{"compound": "LaTaP2", "space_group": "No. 166", "method": "LDA", "N(E) within ~0.2 eV of EF [states/eV per atom]": 0.361, "⟨vF⟩ [10⁵ m/s]": 4.496}
{"compound": "B19 TiPd", "space_group": "No. 51", "method": "rSCAN", "N(E) within ~0.2 eV of EF [states/eV per atom]": 1.043, "⟨vF⟩ [10⁵ m/s]": 3.234}
{"compound": "TiRh4Zn2Ge", "space_group": "No. 123", "method": "HSE06", "N(E) within ~0.2 eV of EF [states/eV per atom]": 0.199, "Hill shear modulus [GPa]": 87.26, "VRH-averaged elastic modulus E [GPa]": 230.7, "stiffness matrix element C11 [GPa]": 333.9, "stiffness matrix element C12 [GPa]": 138.5, "stiffness matrix element C13 [GPa]": 177.6}
{"compound": "HfTiIr2Co2Ga2", "space_group": "No. 115", "method": "PBEsol", "N(E) within ~0.2 eV of EF [states/eV per atom]": 0.380, "spin polarization near the Fermi level [%]": 62.27, "maximum site-projected spin moment [μB]": 0.910, "magnetocrystalline anisotropy energy (positive for an easy axis) [meV atom⁻¹]": -0.036, "E_MCA/V (easy axis positive) [MJ/m³]": -0.415, "element-resolved orbital moment for the most magnetic element [μB]": 0.011}